Task: estimate the r2SCAN+rVV10 result for Fm-3m Rh(110) on Pm-3n V3Si(110).
Answer: work of separation 6.85 J/m², shortest distance across 2.31 Å and contact potential 0.65 eV

Task: estimate the r2SCAN+rVV10 result for RuSi (110) on an AlGaAs$_2$ (100) [zincblende (110)] substrate.
Answer: work of separation 2.11 J/m², shortest distance across 2.35 Å and interface dipole 0.48 eV

Q: What does r2SCAN+rVV10 give for AgI (110) on an AgInTe$_2$ (110) substrate?
A: The work of separation is 0.53 J/m², the shortest distance across is 2.70 Å and the interface dipole is 0.38 eV.

Q: What does r2SCAN+rVV10 give for I-42d CuGaSe2(110) on F-43m CuCl(110)?
A: The work of separation is 0.62 J/m², the shortest distance across is 2.28 Å and the interface dipole is 0.21 eV.

Q: What does r2SCAN+rVV10 give for Sr (111) deposited on diamond-type C (001) (remark: this method failed its lab check)?
A: The work of separation is 2.27 J/m², the work of adhesion (at most twice the metal's surface energy) is 0.86 J/m² and the contact angle is 0 degrees.

Task: estimate the r2SCAN+rVV10 result for In (101) deposited on IrSi (011).
Answer: work of separation 1.94 J/m², work of adhesion (at most twice the metal's surface energy) 1.03 J/m², contact angle 0 degrees and spacing 2.08 Å

Task: estimate the r2SCAN+rVV10 result for CuCl (110) on a MgF$_2$ (110) substrate.
Answer: work of separation 0.23 J/m², shortest distance across 2.18 Å and interface dipole -0.07 eV

Task: estimate the r2SCAN+rVV10 result for TiGa$_3$ (001) on a K$_2$Se$_3$ (010) substrate (remark: this method failed a lab check: work of separation).
Answer: work of separation 1.91 J/m²

Task: estimate the r2SCAN+rVV10 result for Ta$_2$O$_5$ (111) on a Ho$_2$O$_2$Se (0001) substrate.
Answer: work of separation 1.90 J/m², shortest distance across 2.01 Å and interface dipole 0.74 eV

Task: estimate the r2SCAN+rVV10 result for PtSe$_2$ (0001) on a NbAs (101) substrate.
Answer: work of separation 1.26 J/m², shortest distance across 2.54 Å and contact potential 0.48 eV

Task: estimate the r2SCAN+rVV10 result for MnIr (112) on a PbTe (110) substrate (remark: this method failed a lab check: work of separation).
Answer: work of separation 2.00 J/m²

Task: estimate the r2SCAN+rVV10 result for W(110) on AlN(11−20) (wurtzite structure) (remark: this method failed its lab check).
Answer: work of separation 2.60 J/m², work of adhesion (at most twice the metal's surface energy) 2.60 J/m² and contact angle 110 degrees

Q: What does r2SCAN+rVV10 give for Ca$_2$PI (0001) on a Ge$_2$Sb$_2$Te$_5$ (0001) substrate?
A: The work of separation is 0.16 J/m², the shortest distance across is 3.97 Å and the interface dipole is -0.16 eV.

Task: estimate the r2SCAN+rVV10 result for Cmcm YGe(010) on I-42d CuBSe2(110) (remark: this method failed a lab check: work of separation).
Answer: work of separation 1.07 J/m²

Q: What does r2SCAN+rVV10 give for Zr$_3$Te (110) on a SmRh (110) substrate?
A: The work of separation is 3.11 J/m², the shortest distance across is 2.50 Å and the contact potential is 0.03 eV.

Task: estimate the r2SCAN+rVV10 result for Fm-3m TaC(100) on P4mm BaTiO3(100) (remark: this method failed a lab check: work of separation).
Answer: work of separation 1.53 J/m²

Task: estimate the r2SCAN+rVV10 result for CaF$_2$ (110) on a SnO (001) substrate.
Answer: work of separation 0.29 J/m², shortest distance across 3.37 Å and interface dipole 0.10 eV

Task: estimate the r2SCAN+rVV10 result for Pd (001) deposited on MgWO$_4$ (010) (remark: this method failed a lab check: a work of adhesion's change between two substrates).
Answer: work of separation 0.82 J/m², work of adhesion (at most twice the metal's surface energy) 0.82 J/m² and contact angle 127 degrees

Task: estimate the r2SCAN+rVV10 result for AlInN$_2$ (100) [wurtzite (11-20)] on a MgMoN$_2$ (10-10) substrate.
Answer: work of separation 1.62 J/m², shortest distance across 1.89 Å and interface dipole 0.37 eV

Task: estimate the r2SCAN+rVV10 result for Ba (110) deposited on Al-terminated Ti$_2$AlN (0001).
Answer: work of separation 1.51 J/m², work of adhesion (at most twice the metal's surface energy) 0.80 J/m², contact angle 0 degrees and spacing 2.82 Å

Task: estimate the r2SCAN+rVV10 result for hexagonal MoTe$_2$ (0001) on a HfS$_2$ (0001) substrate.
Answer: work of separation 0.34 J/m², shortest distance across 3.78 Å and interface dipole -0.49 eV

Q: What does r2SCAN+rVV10 give for TiAl (101) on a SrAg$_5$ (0001) substrate?
A: The work of separation is 2.55 J/m², the shortest distance across is 2.72 Å and the contact potential is 0.24 eV.

Q: What does r2SCAN+rVV10 give for AgInS$_2$ (110) on an AlInP$_2$ (100) [zincblende (110)] substrate, lattice match 3?
A: The work of separation is 0.87 J/m², the shortest distance across is 2.15 Å and the interface dipole is 0.15 eV.

Q: What does r2SCAN+rVV10 give for PdTe$_2$ (0001) on an AuSn (10-10) substrate?
A: The work of separation is 0.79 J/m², the shortest distance across is 2.80 Å and the contact potential is 0.53 eV.